First-principles data

| Compound | Space group | System | Functional | Result | observed |
|---|---|---|---|---|---|
| Ba2YScS5 | Cmc21 | T = 600 K | r²SCAN+rVV10 | lattice thermal conductivity 1.2 W/(m·K); lattice thermal conductivity without isotope scattering 1.2 W/(m·K); phonon thermal conductivity for a grain size of 100 nm 1.0 W/(m·K); lattice contribution to the thermal diffusivity 0.77 mm²/s; volumetric heat capacity at constant volume 1.56 MJ/(m³ K); C_v-weighted anharmonic phonon linewidth as % of frequency 4.5 | - |
| Na2Ba2UO2S4 | P-1 | T = 300 K | r2SCAN | lattice thermal conductivity 0.95 W/(m·K); lattice thermal conductivity without isotope scattering 0.95 W/(m·K); phonon thermal conductivity for a grain size of 100 nm 0.82 W/(m·K); lattice contribution to the thermal diffusivity 0.59 mm²/s; volumetric heat capacity at constant volume 1.61 MJ/(m³ K); C_v-weighted anharmonic phonon linewidth as % of frequency 7.9 | - |
| lead metaantimonate (PbSb2O6) | P-31m | T = 600 K | r2SCAN | lattice thermal conductivity along the a axis 3.5 W/(m·K); b-axis lattice thermal conductivity 3.5 W/(m·K); lattice part of the thermal conductivity along c 1.4 W/(m·K) | - |
| BiCrSbO6 | P42nm | T = 300 K | r²SCAN+U | lattice thermal conductivity along the a axis 8.9 W/(m·K); b-axis lattice thermal conductivity 8.9 W/(m·K); lattice part of the thermal conductivity along c 8.2 W/(m·K) | - |
| CuCdAlS3 | Cm | at 600 K | r2SCAN | lattice thermal conductivity 2.5 W/(m·K); lattice thermal conductivity without isotope scattering 2.5 W/(m·K); phonon thermal conductivity for a grain size of 100 nm 1.5 W/(m·K); lattice contribution to the thermal diffusivity 1.3 mm²/s; volumetric heat capacity at constant volume 1.96 MJ/(m³ K); C_v-weighted anharmonic phonon linewidth as % of frequency 7.1 | - |
| Ba2InSbO | P21/m | at 300 K | r²SCAN+rVV10 | lattice thermal conductivity along the a axis 1.9 W/(m·K); b-axis lattice thermal conductivity 3.1 W/(m·K); lattice part of the thermal conductivity along c 1.5 W/(m·K) | - |
| YAcO2Se | P4mm | T = 600 K | r2SCAN | lattice thermal conductivity along the a axis 7.7 W/(m·K); b-axis lattice thermal conductivity 7.7 W/(m·K); lattice part of the thermal conductivity along c 3.6 W/(m·K) | - |
| Sn2TeSe3 | Pm | T = 300 K | r²SCAN+rVV10 | lattice thermal conductivity along the a axis 0.97 W/(m·K); b-axis lattice thermal conductivity 5.7 W/(m·K); lattice part of the thermal conductivity along c 5.9 W/(m·K) | - |
| Ba2MgGa2As4 | C2/m | T = 300 K | r²SCAN+rVV10 | lattice thermal conductivity along the a axis 0.90 W/(m·K); b-axis lattice thermal conductivity 1.9 W/(m·K); lattice part of the thermal conductivity along c 1.0 W/(m·K) | - |
| manganese metasilicate (MnSiO3) | Pbcn | T = 600 K | r²SCAN+U | lattice thermal conductivity 1.7 W/(m·K); lattice thermal conductivity without isotope scattering 1.7 W/(m·K); phonon thermal conductivity for a grain size of 100 nm 1.6 W/(m·K); lattice contribution to the thermal diffusivity 0.53 mm²/s; volumetric heat capacity at constant volume 3.13 MJ/(m³ K); C_v-weighted anharmonic phonon linewidth as % of frequency 7.9 | - |
| Ba3Rh2MoO9 | P63/mmc | T = 300 K | r2SCAN | lattice thermal conductivity along the a axis 4.2 W/(m·K); b-axis lattice thermal conductivity 4.2 W/(m·K); lattice part of the thermal conductivity along c 4.6 W/(m·K) | - |
| CuGa5Se8 | P-42m | T = 600 K | r2SCAN | lattice thermal conductivity along the a axis 3.5 W/(m·K); b-axis lattice thermal conductivity 3.5 W/(m·K); lattice part of the thermal conductivity along c 2.3 W/(m·K) | - |
| BaNiF5 | P212121 | T = 300 K | r²SCAN+U | lattice thermal conductivity along the a axis 1.5 W/(m·K); b-axis lattice thermal conductivity 1.6 W/(m·K); lattice part of the thermal conductivity along c 1.6 W/(m·K) | - |
| SnSi2S6 | C2/c | T = 600 K | r2SCAN | lattice thermal conductivity along the a axis 1.4 W/(m·K); b-axis lattice thermal conductivity 1.2 W/(m·K); lattice part of the thermal conductivity along c 1.3 W/(m·K) | - |
| Ca6PdO8 | Fm-3m | at 600 K | r2SCAN | lattice thermal conductivity 6.0 W/(m·K); lattice thermal conductivity without isotope scattering 6.1 W/(m·K); phonon thermal conductivity for a grain size of 100 nm 4.3 W/(m·K); lattice contribution to the thermal diffusivity 2.1 mm²/s; volumetric heat capacity at constant volume 2.80 MJ/(m³ K); C_v-weighted anharmonic phonon linewidth as % of frequency 3.1 | - |
| Ca3NF3 | Pm-3m | T = 300 K | r2SCAN | lattice thermal conductivity 13 W/(m·K); lattice thermal conductivity without isotope scattering 13 W/(m·K); phonon thermal conductivity for a grain size of 100 nm 7.9 W/(m·K); lattice contribution to the thermal diffusivity 5.6 mm²/s; volumetric heat capacity at constant volume 2.32 MJ/(m³ K); C_v-weighted anharmonic phonon linewidth as % of frequency 2.5 | - |
| FeNbO4 | C2/m | at 300 K | r²SCAN+U | lattice thermal conductivity along the a axis 7.9 W/(m·K); b-axis lattice thermal conductivity 11 W/(m·K); lattice part of the thermal conductivity along c 7.1 W/(m·K) | - |
| scandium oxyorthosilicate (Sc2SiO5) | I41/amd | T = 300 K | r2SCAN | lattice thermal conductivity along the a axis 12 W/(m·K); b-axis lattice thermal conductivity 12 W/(m·K); lattice part of the thermal conductivity along c 5.3 W/(m·K) | Sc2SiO5 (monoclinic C2/c): thermal conductivity = 7.5 W/(m K) (single crystal, 303 K, undoped) |
| ZnSc2S4 | Fd-3m | at 300 K | r2SCAN | lattice thermal conductivity 9.0 W/(m·K); lattice thermal conductivity without isotope scattering 9.1 W/(m·K); phonon thermal conductivity for a grain size of 100 nm 4.2 W/(m·K); lattice contribution to the thermal diffusivity 5.0 mm²/s; volumetric heat capacity at constant volume 1.81 MJ/(m³ K); C_v-weighted anharmonic phonon linewidth as % of frequency 1.5 | - |
| Ba2CaC6O6N6 | R-3 | at 300 K | r2SCAN | lattice thermal conductivity along the a axis 2.6 W/(m·K); b-axis lattice thermal conductivity 2.6 W/(m·K); lattice part of the thermal conductivity along c 2.4 W/(m·K) | - |
| wurtzite beryllium oxide | P63mc | T = 600 K | r2SCAN | lattice thermal conductivity along the a axis 140 W/(m·K); b-axis lattice thermal conductivity 140 W/(m·K); lattice part of the thermal conductivity along c 140 W/(m·K) | - |
| LiB(OH)4 | Pbca | at 300 K | r2SCAN | lattice thermal conductivity along the a axis 3.1 W/(m·K); b-axis lattice thermal conductivity 2.6 W/(m·K); lattice part of the thermal conductivity along c 3.0 W/(m·K) | - |
| Y3(SeO3)4F | P63 | T = 300 K | r2SCAN | lattice thermal conductivity along the a axis 0.94 W/(m·K); b-axis lattice thermal conductivity 0.94 W/(m·K); lattice part of the thermal conductivity along c 1.4 W/(m·K) | - |
| calcium selenite (CaSeO3) | P21/c | T = 600 K | r2SCAN | lattice thermal conductivity along the a axis 1.3 W/(m·K); b-axis lattice thermal conductivity 1.9 W/(m·K); lattice part of the thermal conductivity along c 1.8 W/(m·K) | - |
| Cu2MgSnTe4 | I-42m | at 300 K | r²SCAN+rVV10 | lattice thermal conductivity 5.9 W/(m·K); lattice thermal conductivity without isotope scattering 6.0 W/(m·K); phonon thermal conductivity for a grain size of 100 nm 2.9 W/(m·K); lattice contribution to the thermal diffusivity 4.4 mm²/s; volumetric heat capacity at constant volume 1.35 MJ/(m³ K); C_v-weighted anharmonic phonon linewidth as % of frequency 1.5 | - |
| Ca5N2Se2 | C2/m | at 300 K | r2SCAN | lattice thermal conductivity 2.1 W/(m·K); lattice thermal conductivity without isotope scattering 2.1 W/(m·K); phonon thermal conductivity for a grain size of 100 nm 1.5 W/(m·K); lattice contribution to the thermal diffusivity 1.2 mm²/s; volumetric heat capacity at constant volume 1.72 MJ/(m³ K); C_v-weighted anharmonic phonon linewidth as % of frequency 7.2 | - |
| Cu2ZnSiTe2S2 | C2 | T = 600 K | r2SCAN | lattice thermal conductivity along the a axis 2.7 W/(m·K); b-axis lattice thermal conductivity 2.7 W/(m·K); lattice part of the thermal conductivity along c 2.7 W/(m·K) | - |
| Ca2PtN2 | I4/mmm | T = 600 K | r2SCAN | lattice thermal conductivity along the a axis 4.1 W/(m·K); b-axis lattice thermal conductivity 4.1 W/(m·K); lattice part of the thermal conductivity along c 5.5 W/(m·K) | - |
| BaFe2Se3 | Pm | T = 300 K | r²SCAN+rVV10 | lattice thermal conductivity along the a axis 0.30 W/(m·K); b-axis lattice thermal conductivity 0.81 W/(m·K); lattice part of the thermal conductivity along c 0.34 W/(m·K) | - |
| KPdZrF7 | Pnna | T = 300 K | r2SCAN | lattice thermal conductivity along the a axis 0.94 W/(m·K); b-axis lattice thermal conductivity 1.1 W/(m·K); lattice part of the thermal conductivity along c 0.85 W/(m·K) | - |
| Nb3Sb2Te5 | I-43m | T = 600 K | r2SCAN | lattice thermal conductivity 5.0 W/(m·K); lattice thermal conductivity without isotope scattering 5.1 W/(m·K); phonon thermal conductivity for a grain size of 100 nm 3.1 W/(m·K); lattice contribution to the thermal diffusivity 3.0 mm²/s; volumetric heat capacity at constant volume 1.69 MJ/(m³ K); C_v-weighted anharmonic phonon linewidth as % of frequency 0.99 | - |
| CaBi(BO3)2 | R-3 | T = 300 K | r2SCAN | lattice thermal conductivity along the a axis 4.1 W/(m·K); b-axis lattice thermal conductivity 4.1 W/(m·K); lattice part of the thermal conductivity along c 3.0 W/(m·K) | - |